Calculated properties

Experiment gives GaS (P63/mmc) an ionisation energy of 6.5 eV. When a sheet of GaS (space group P-6m2) (1 layer) is calculated with PBE+D4, the ionisation energy is 6.29 eV.
When the Cd2SSe (110) surface (space group P4/mmm) (d_slab = 11.1 Å) is calculated with WC (remark: doubtful: it includes the strain energy of another functional's geometry), the surface formation energy is 0.31 J/m2.
We ran optB86b-vdW on a 2D sheet of Bi3SbTe6 and found that its ionisation energy is 5.46 eV.
When Ga2InB2P5 (space group I-4m2) is calculated with DFT (PBEsol), the lowest zone-center optical phonon frequency (negative if imaginary) is 66.63 cm⁻¹.
We ran DFT-LDA on the rutile CrO2 (100) surface (space group P4_2/mnm) (d_slab = 6.6 Å) and found that its density of states within about 0.2 eV of the Fermi energy is 0.410 states/eV per atom, its electron spin polarization in an energy window around EF is 99.83 % and its largest on-site spin moment is 2.469 μB.
When BN (cubic, F-43m) is measured, the electron affinity is -0.3 eV. When a 2D sheet of BN (space group Fmm2) (number of layers: 3) is calculated with r2SCAN meta-GGA, the EA is 1.55 eV.
We ran DFT-LDA on the L12 Cu3Au (111) surface (d_slab = 6.5 Å) (remark: doubtful: the k-mesh, or the interpolation on it, may be too coarse) and found that its surface formation energy is 1.97 J/m2.
We ran DFT (PBEsol) on the In2AsSb (11-20) surface (space group P3m1) (d_slab = 6.7 Å) and found that its EA is 4.34 eV.